We ran r2SCAN meta-GGA on ZnCo$_3$S$_8$ (zinc cobalt sulfide) (P6$_3$/mmc) and found that its largest site-resolved magnetic moment is 1.13 μ_B, its μ$_{0M}$ is 0.18 T, its spin polarization ratio at the Fermi energy (absolute value) is 100 % and its energy of the lowest non-ferromagnetic order relative to the ferromagnetic state is 22 meV per magnetic atom.